When SrIn₂P₂ (0001) on top of strontium fluoride (111) is calculated with r2SCAN+rVV10, the ideal work of separation (W_sep) is 0.406 J/m², the shortest film–substrate distance is 3.31 Å and the interfacial dipole shift is 0.327 eV. When Fm-3m Rh(100) on I41/amd TiO2(112) is calculated with r2SCAN+rVV10 (remark: this method failed a lab check: work of separation), the ideal work of separation (W_sep) is 1.54 J/m². We ran r2SCAN+rVV10 on germanium (100) on top of SrP (101̄0) and found that its ideal work of separation (W_sep) is 1.65 J/m², its shortest film–substrate distance is 2.36 Å and its interfacial dipole shift is 1.90 eV. When cubic gallium nitride (111)A on top of tin disulfide (0001) is calculated with r2SCAN+rVV10, the ideal work of separation (W_sep) is 1.19 J/m², the shortest film–substrate distance is 1.67 Å and the interfacial dipole shift is -0.445 eV. When silver (100) on top of Mg₂NF (001) is calculated with r2SCAN+rVV10 (remark: this method failed a lab check: work of separation), the ideal work of separation (W_sep) is 1.18 J/m². When tungsten carbide (101̄0) on top of Ti₂AlN (101̄0) is calculated with r2SCAN+rVV10, the ideal work of separation (W_sep) is 3.02 J/m², the shortest film–substrate distance is 2.04 Å and the work function difference (WC minus Ti₂AlN) is 1.46 eV. We ran r2SCAN+rVV10 on Bi₂OS₂ (001) on top of arsenic telluride (100) and found that its ideal work of separation (W_sep) is 0.250 J/m², its shortest film–substrate distance is 3.46 Å and its interfacial dipole shift is 0.102 eV. We ran r2SCAN+rVV10 on platinum (111) on top of niobium diboride (0001), fit 3 and found that its ideal work of separation (W_sep) is 5.75 J/m², its shortest film–substrate distance is 2.52 Å and its work function difference (Pt minus NbB₂) is 1.15 eV. We ran r2SCAN+rVV10 on lanthanum indate (100) on top of lead sesquioxide (101̄) and found that its ideal work of separation (W_sep) is 1.91 J/m², its shortest film–substrate distance is 2.14 Å and its interfacial dipole shift is -0.235 eV. We ran r2SCAN+rVV10 on strontium cyanamide (011̄2) on top of rhombohedral molybdenum disulfide (0001) and found that its ideal work of separation (W_sep) is 0.366 J/m², its shortest film–substrate distance is 3.15 Å and its interfacial dipole shift is -0.310 eV. We ran r2SCAN+rVV10 on P63/mmc K3P(10-10) on Fd-3m MgAl2O4(111) and found that its ideal work of separation (W_sep) is 2.21 J/m², its shortest film–substrate distance is 2.31 Å and its interfacial dipole shift is 0.561 eV. When aluminum antimonide (110) on top of magnesium sulfide (100) is calculated with r2SCAN+rVV10, the ideal work of separation (W_sep) is 0.272 J/m², the shortest film–substrate distance is 2.44 Å and the interfacial dipole shift is 0.587 eV. When tin (100) on top of protactinium (101), fit 4 is calculated with r2SCAN+rVV10, the ideal work of separation (W_sep) is 2.44 J/m², the shortest film–substrate distance is 3.07 Å and the work function difference (Sn minus Pa) is 0.500 eV. When RbErS₂ (0001) on top of gallium arsenide (111)A, fit 2 is calculated with r2SCAN+rVV10, the ideal work of separation (W_sep) is 0.286 J/m², the shortest film–substrate distance is 3.61 Å and the interfacial dipole shift is -1.67 eV. We ran r2SCAN+rVV10 on TmMg (100) on top of platinum (100) and found that its ideal work of separation (W_sep) is 5.36 J/m², its shortest film–substrate distance is 2.47 Å and its work function difference (TmMg minus Pt) is -2.69 eV. We ran r2SCAN+rVV10 on lithium hydroxide (001) on top of zinc oxide (101̄0) and found that its ideal work of separation (W_sep) is 0.698 J/m², its shortest film–substrate distance is 1.52 Å and its interfacial dipole shift is -2.33 eV.